First-principles data

formula; symmetry; system; method; filled surface-state level above Ev [eV]; scalar surface stress ½ Tr f (positive if tensile) [N/m]
AgRuO₃ (silver ruthenium oxide); #148; (011̄2) facet, outermost layer O, subsurface O; r2SCAN; 0.18; 1.0
AgNiF₃ (silver nickel fluoride); #63; (001) facet, outermost layer a half-occupied layer of AgF, subsurface F; r2SCAN+U; 0.31; 0.1